Computed values

Cu2ZrTeSeS (C2/m) was studied in r2SCAN meta-GGA, where its mean Bader basin volume (Cu) equals 14.2 Å³, its mean Bader basin volume (Zr) equals 13.9 Å³, its mean Bader basin volume (Te) equals 33.6 Å³, its mean Bader basin volume (Se) equals 34.0 Å³ and its mean Bader basin volume (S) equals 28.1 Å³. SnK2Te3 (Cmce) was studied in r2SCAN+rVV10, where its distance to the next valence band equals 0.00 eV. Within r2SCAN meta-GGA, Ag2PrSi2 (I4/mmm) is found to have a colour CIELAB (L*) of 73, a colour CIELAB (a*) of 2, a colour CIELAB (b*) of -1 and a colour CIELAB (C*) of 2. Within r2SCAN meta-GGA, Sc2Rh2Ga3Al (Cm) is found to have a field gradient Vzz (Al) of 1.95 ×10²¹ V/m², a field gradient's asymmetry (Al) of 0.21, a quadrupole coupling size (Al) of 6.91 MHz and a highest NQR line (Al) of 2.05 MHz. Within r2SCAN+U, UTl2CsCl6 (R3) is found to have a mean electron effective mass of 1.60 electron masses. Within r2SCAN meta-GGA, the 99Ru nuclear gamma resonance (NGR) spectrum of BiRuMg (I4/mmm) is found to have an isomer shift against Ru metal (Ru) of -0.61 mm/s, a quadrupole coupling (Ru) of -0.39 mm/s, a field gradient Vzz (Ru) of -5.07 ×10²¹ V/m² and a field gradient's asymmetry (Ru) of 0.42. Within HSE06 hybrid DFT, WFeLaO6 (Pc) is found to have a sizes of the largest moments within atomic spheres (Fe) of 4.04 μB. ordered Ba2CrW0.5Mo0.5O6 (R-3m) was studied in r2SCAN+U, where its electrons per atom (filled shells, Mo 4d) equals 3.8, its band centre from the valence band top (filled shells, Mo 4d) equals -4.04 eV, its electrons per atom (filled shells, O 2p) equals 5.0 and its band centre from the valence band top (filled shells, O 2p) equals -3.96 eV.